DFT results

crystal & case & theory & remark & result \\
\hline
Ti_5 cluster supported on a WSe$_2$ monolayer & lowest-energy structure found, unreacted with the surface & DFT-PBEsol & the same calculation in r2SCAN+rVV10 missed its lab check; rests on an intact structure that is metastable against reacting with the surface & binding energy per atom against isolated adatoms (positive if bound) 1.71 eV; energy to detach one atom as an isolated adatom 2.17 eV; energy per atom relative to the bulk metal 2.01 eV; binding energy per atom against free atoms (positive if bound) 3.81 eV; energy to split into adsorbed clusters of 3 and 2 atoms 2.26 eV \\
zinc-blende SiC (3C, F-43m) with 6.25% Bi substitution on the C sublattice (3.0×10²¹ dopants/cm³) & neutral dopants arranged periodically, fixed undoped r2SCAN cell, without spin-orbit interaction & TASK on r2SCAN geometries & the same calculation in HSE06 missed its lab check & calculated change in the band gap (undoped host with as many electrons in jellium) -0.087 eV; optical effective mass (undoped host with as many electrons in jellium) 0.382 m_e; unscreened plasma energy (undoped host with as many electrons in jellium) 3.30 eV \\
second transition state in the aqueous cleavage of the Si-O bond of Si(NH2)(OH)2-OSiH3 (a cluster model of silicon oxynitride) by water (helped by H3PO4) & 3 further explicit waters, etchant at 1 mol/L, associative path; at this point: H transfer & ωB97M-V/SMD//B3LYP-D4 & - & Si-O Wiberg bond order (bond to the leaving group) 0.68; intrinsic atomic orbital charge on the central Si 1.86 e; intrinsic atomic orbital charge on the leaving O -1.02 e \\
surface reaction CHCHO_ads → HCO_ads + CH_ads over Ru(0001) & - & harmonic transition-state theory on rev-vdW-DF2 & this method missed its lab check on barriers & log10 of the forward rate constant in s⁻¹ (200 °C) 8.5; log10 of the forward rate constant in s⁻¹ (300 °C) 9.2; log10 of the forward rate constant in s⁻¹ (400 °C) 9.7; log10 of the backward rate constant in s⁻¹ (300 °C, per site at unit coverages) 6.8 \\
amorphous InGaZnO$_4$ quenched at 270 K/ps & In atom (bonded to 5 O; 3.47 Å from the defect) at an O vacancy holding one H (charge +1; as H on metal; the missing O was bonded to 2 In and 2 Ga; nearest metals Ga at 1.9 Å, In at 2.2 Å, Ga at 2.6 Å, In at 2.8 Å and In at 3.5 Å) & DFT-r2SCAN & such values missed their lab check, which had only other elements; a learned potential made the glass & quadrupole coupling C_Q of ¹¹⁵In -221 MHz; field-gradient asymmetry η 0.54 \\
the gas-phase ion-pair formation e⁻ + CrOBr → CrO⁺ + Br⁻ + e⁻ & - & ωB97M-V//ωB97X-D3(BJ) & not checked against measurements & thermochemical threshold energy at 0 K 8.43 eV \\
gas-phase ion-pair formation e⁻ + HfCp2(OH)2 → HfCp2(OH)⁺ + OH⁻ + e⁻ & - & r2SCAN-D4//ωB97X-D3(BJ) & not checked against measurements & thermochemical threshold energy at 0 K 8.73 eV \\
GaN (P63mc) with O on 2.78% of the N sites (1.2×10²¹ cm⁻³) & periodic array of neutral dopants, at the undoped r2SCAN lattice, no spin-orbit coupling & DFT-r2SCAN & not checked against measurements & shift of the valence band edge on doping (aligned at the host's cores) -0.054 eV; spectral weight kept by the valence band edge 96 %; share of the valence band edge on O 0.4 %; shift of the conduction band edge on doping (aligned at the host's cores) -0.186 eV; spectral weight kept by the conduction band edge 97 %; share of the conduction band edge on O 2.3 % \\
wurtzite GaN co-doped with Zn (16.7% of cation sites) and Zr (16.7% of cation sites) & single-domain (0001) epitaxial film, +2% biaxial strain, alloy modeled by one Ga$_{32}$Zn$_8$Zr$_8$N$_{48}$ SQS & DFT-r2SCAN & not checked against measurements & elastic constant C11 268 GPa; elastic constant C12 113 GPa; elastic constant C13 103 GPa; elastic constant C33 233 GPa; elastic constant C44 83 GPa \\
gas-phase reaction Al(MeCp)I2 → Al(MeCp)I + I & - & RPBE//PBE0-D3(BJ) & not checked against measurements & reaction enthalpy at 298 K 261.5 kJ/mol \\
perovskite CaTiO$_3$:Zr (5 Zr_Ti per 8 f.u.) & 1 SQS cell, stress = 0 & r2SCAN+rVV10 & not checked against measurements & energy relative to 0.375 perovskite CaTiO3 + 0.625 perovskite CaZrO3 72.4 meV per formula unit \\
a-InGaO (In:Ga = 1:5) & Ga atom (neighbours O at 1.87, 1.88, 1.95 and 1.97 Å; nearest metal Ga at 2.87 Å; 1.78 Å from the defect) at an O vacancy (charge +1; the missing O was bonded to 3 Ga; nearest metals Ga at 1.8 Å, Ga at 1.8 Å, Ga at 2.0 Å, Ga at 3.3 Å and Ga at 3.5 Å) & DFT-r2SCAN & not checked against measurements; a learned potential made the glass; this method's Ga and In couplings were 30 to 70% too small in two measured radicals; the isotropic part lacks core polarization; this form is never the stable one in HSE06 & isotropic ⁶⁹Ga hyperfine coupling 180 MHz; principal ⁶⁹Ga hyperfine value (smallest in size) 167 MHz; principal ⁶⁹Ga hyperfine value (middle in size) 168 MHz; principal ⁶⁹Ga hyperfine value (largest in size) 205 MHz \\